DFT results

Calculations on interstitial O near the interface of amorphous SiO2 on amorphous InGaZnO4 (3.0 Å into the amorphous InGaZnO4 from interface 2, bonded to 1 In + 1 O at charge +1, bonded to 3 In at charge -2, Fermi level at the VBM of amorphous InGaZnO4, against O2 molecules) with DFT-r2SCAN (remark: one site in one model; not converged with the cell's size; its depth differs with its charge; not checked against measurements) yield an E_form(q = -2) of 2.93 eV.
With rev-vdW-DF2//r2SCAN+rVV10, we obtain for the reaction MoOCl4 → MoCl4* + O* at a full inhibitor layer of aniline (bound by aniline → C6H6N* + ½ H2; 2.6 per nm²) on clean (110) facet of Mo (1.54 nm² cell) (remark: not checked against measurements) a ΔEr for forming the adsorbed products from the non-interacting reactants of -1.81 eV.